1. CsCuZn2Al2Te6 (C2221): HSE06+D3 computed energy band gap 1.6 eV
2. chalcopyrite MgGeSb2, (2 1 1) surface: r2SCAN+rVV10 surface energy 0.7 J/m2
3. Ca3MgSi4O12 (Ia-3, no. 206): DFT-r2SCAN computed energy band gap 5.5 eV
4. ordered SnTe0.25Se0.75 (P213, no. 198): r2SCAN+rVV10 modulus of rigidity 14 GPa, Young's modulus (Y) 35 GPa
5. Rb3Zr2I7 (P-1): DFT-HSE06 computed smallest valence-to-conduction band separation at the same k-point 0.93 eV
6. BiHfTaO6 (Pna21, no. 33): DFT-r2SCAN ΔEf -2.9 eV/atom
7. Fe2Ni3Al (P4/mmm, no. 123): DFT-r2SCAN ΔEf -0.2 eV/atom
8. chalcopyrite CuGaTe2, face: (0 0 1): r2SCAN+rVV10 relative area of the {001} form in the equilibrium morphology 0.0 %
9. Heusler Ni2ZnGe: OFR2 magnetic moment 0.0 μ_B/atom
10. Sr9Lu2Bi2Se9 (C2/m, no. 12): DFT-HSE06 computed smallest valence-to-conduction band separation at the same k-point 1.72 eV, computed band gap including spin-orbit coupling 1.19 eV
11. Th3P4-type Pa3As4: DFT-r2SCAN calculated density 10.37 g cm⁻³, signed distance to the hull of all other phases (positive above) -39 meV/atom, cohesive energy (E_coh) 5.56 eV/atom, DOS at the Fermi level 1.31 per eV per atom
12. Cu16O7N (I-43m): DFT-r2SCAN modulus of rigidity 6 GPa, Young's modulus (Y) 17 GPa
13. NaLi6CaCo10Al12 (P4mm, no. 99): DFT-r2SCAN ΔEf -0.3 eV/atom
14. Zr4InGa11 (I4/mmm): DFT-r2SCAN modulus of rigidity 31 GPa, Young's modulus (Y) 84 GPa
15. SrAg2SiS4 (I222, no. 23): DFT-HSE06 computed smallest valence-to-conduction band separation at the same k-point 2.09 eV
16. AgMn16O48Cl15 (Pm, no. 6): HSE06+D3 calculated density 2.73 g cm⁻³
17. YbCl2 (P-3m1): HSE06+D3 magnetic moment 0.0 μ_B/atom
18. Zn2MnFe3O8 (C2/m, no. 12): r2SCAN+U (remark: the magnetic order is undecided) magnetic moment 0.8 μ_B/atom
19. La3GaSe6 (Cmc21, no. 36): r2SCAN+rVV10 incompressibility 53 GPa
20. Ta5VN6 (P-6m2, no. 187): DFT-r2SCAN ΔEf -1.3 eV/atom
21. Li4Cd2As2S (P-3m1, no. 164): r2SCAN+rVV10 ΔEf -0.8 eV/atom
22. Ag2HgSnTe4 (I-4, no. 82): r2SCAN+rVV10 calculated density 6.51 g cm⁻³, signed distance to the hull of all other phases (positive above) 16 meV/atom, cohesive energy (E_coh) 2.71 eV/atom
23. rhombohedral GeTe: DFT-r2SCAN magnetic moment 0.0 μ_B/atom
24. Si(HPO4)2 (P1, no. 1): r2SCAN+rVV10 volume 11 Å3/atom
25. TaV3SiTe4 (Ama2), (011) surface, slab: large: RPBE ΔE_ads(CO) at the RPBE level -0.01 eV
26. Ta2Os (I4/mmm), (105) surface: DFT-r2SCAN surface energy 2.9 J/m2
27. TiTaB3 (Cmcm, no. 63): DFT-r2SCAN ΔEf -1.0 eV/atom
28. Pb3TaF11 (Cmcm, no. 63): r2SCAN+rVV10 signed distance to the hull of all other phases (positive above) 9 meV/atom
29. GaTiTe (P4/nmm): DFT-r2SCAN modulus of rigidity 59 GPa, Young's modulus (Y) 142 GPa
30. SrSc2AsS2 (P-3m1, no. 164): DFT-r2SCAN calculated density 4.08 g cm⁻³, signed distance to the hull of all other phases (positive above) 43 meV/atom, cohesive energy (E_coh) 5.14 eV/atom, DOS at the Fermi level 0.25 per eV per atom
31. Nb3As (Pm-3n, no. 223): DFT-r2SCAN signed distance to the hull of all other phases (positive above) 79 meV/atom, DOS at the Fermi level 0.36 per eV per atom
32. SrBe4SnO7 (P63mc, no. 186), compare: mixture: BEEF-vdW formation energy calculated with the BEEF-vdW functional -2.584 eV/atom, formation energy uncertainty from the BEEF-vdW ensemble 0.304 eV/atom, ensemble error estimate for the energy with respect to the mixture of competing phases 8 meV/atom, ensemble probability of stability against decomposition into its competing phases 100 %